PET-MAD-S 1.6 (machine-learned potential) run on trigonal In2ScAlN4 (space group P3m1, No. 156) finished: elastic constant C44 = 54.83 GPa
PET-OMat-S (machine-learned potential) run on MgFeTe2 (space group P3m1) finished: elastic constant C44 = 7.38 GPa
PET-OMat-S (machine-learned potential) run on rhombohedral Sn2SSe (space group R-3m, No. 166) finished: elastic constant C44 = 39.61 GPa, Poisson's ratio (Hill average) = 0.304, longitudinal speed of sound in a polycrystal = 3.841 km/s, transverse speed of sound in a polycrystal = 2.039 km/s, elastic Debye temperature = 227.9 K
MACE-MPA-0 (machine-learned potential) run on HfZrNbN3 (space group I4mm) finished: elastic constant C44 = 80.75 GPa, Poisson's ratio (Hill average) = 0.320, longitudinal speed of sound in a polycrystal = 6.726 km/s, transverse speed of sound in a polycrystal = 3.458 km/s, elastic Debye temperature = 507.8 K
SevenNet-0 (machine-learned potential) run on tetragonal SrCaSn2O6 (space group P4/mmm, No. 123) finished: elastic constant C44 = 66.65 GPa, Poisson's ratio (Hill average) = 0.268, longitudinal speed of sound in a polycrystal = 6.650 km/s, transverse speed of sound in a polycrystal = 3.746 km/s, elastic Debye temperature = 518.9 K
PET-OMat-S (machine-learned potential) run on tetragonal AgAu2N (space group P4/mmm, No. 123) finished: elastic constant C44 = 5.35 GPa, Poisson's ratio (Hill average) = 0.411
PET-OMat-S (machine-learned potential) run on trigonal CdHg4S5 (space group P3m1, No. 156) finished: elastic constant C44 = 14.16 GPa, Poisson's ratio (Hill average) = 0.356, longitudinal speed of sound in a polycrystal = 3.291 km/s, transverse speed of sound in a polycrystal = 1.556 km/s, elastic Debye temperature = 174.1 K
MACE-MPA-0 (machine-learned potential) run on LaYTi2O6 (space group P4/mmm) finished: elastic constant C44 = 57.20 GPa, Poisson's ratio (Hill average) = 0.336, longitudinal speed of sound in a polycrystal = 7.383 km/s, transverse speed of sound in a polycrystal = 3.671 km/s, elastic Debye temperature = 534.1 K
SevenNet-l3i5+D3(BJ) (machine-learned potential) run on rhombohedral TiSi4C5 (space group R3m, No. 160) finished: elastic constant C44 = 16.33 GPa, Poisson's ratio (Hill average) = 0.357
PET-OMat-S (machine-learned potential) run on hexagonal Ta2Hf3Si (space group P63/mmc, No. 194) finished: elastic constant C44 = 61.29 GPa, Poisson's ratio (Hill average) = 0.311, longitudinal speed of sound in a polycrystal = 4.059 km/s, transverse speed of sound in a polycrystal = 2.127 km/s, elastic Debye temperature = 260.3 K
AM05 run on rhombohedral NiO (space group R-3m, No. 166) finished: elastic constant C44 = 106.3 GPa, largest spin moment on one atom = 1.194 μB, Poisson's ratio (Hill average) = 0.350, longitudinal speed of sound in a polycrystal = 6.750 km/s, transverse speed of sound in a polycrystal = 3.243 km/s, elastic Debye temperature = 527.4 K; vs measured: ordered moment = 2 μB (rhombohedral, for Ni, neutron diffraction), Poisson's ratio = 0.278 (trigonal, single crystal, 296 K, Hill average from single-crystal constants, ultrasonic pulse), longitudinal speed of sound = 6.58 km/s (trigonal, single crystal, 296 K, Hill average from single-crystal constants, ultrasonic pulse), transverse speed of sound = 3.651 km/s (trigonal, single crystal, 296 K, Hill average from single-crystal constants, ultrasonic pulse), Debye temperature = 579.2 K (trigonal, single crystal, 296 K, from elastic constants, ultrasonic pulse)
PET-MAD-S 1.6 (machine-learned potential) run on hexagonal GaHfN2F (space group P-6m2, No. 187) finished: elastic constant C44 = 10.13 GPa, Poisson's ratio (Hill average) = 0.400
PET-OMAD-S (machine-learned potential) run on tetragonal MgZnSe2 (space group P4/mmm, No. 123) finished: elastic constant C44 = 35.71 GPa, Poisson's ratio (Hill average) = 0.264, longitudinal speed of sound in a polycrystal = 4.790 km/s, transverse speed of sound in a polycrystal = 2.714 km/s, elastic Debye temperature = 335.1 K
DFT (PBE) run on rock-salt InAs finished: elastic constant C44 = 15.28 GPa, Poisson's ratio (Hill average) = 0.321, longitudinal speed of sound in a polycrystal = 3.792 km/s, transverse speed of sound in a polycrystal = 1.946 km/s, elastic Debye temperature = 225.7 K; vs measured: InAs (F-43m): Poisson's ratio = 0.3, longitudinal speed of sound = 4.35 km/s, transverse speed of sound = 2.35 km/s; InAs (sphalerite, F-43m): Debye temperature = 249 K
SevenNet-l3i5+D3(BJ) (machine-learned potential) run on tetragonal Zr2PtNiGe2 (space group P-4m2, No. 115) finished: elastic constant C44 = 46.01 GPa, Poisson's ratio (Hill average) = 0.374, longitudinal speed of sound in a polycrystal = 4.822 km/s, transverse speed of sound in a polycrystal = 2.164 km/s, elastic Debye temperature = 276.8 K
PET-MAD-S 1.6 (machine-learned potential) run on tetragonal Na2MgZnAs2 (space group P-4m2, No. 115) finished: elastic constant C44 = 27.18 GPa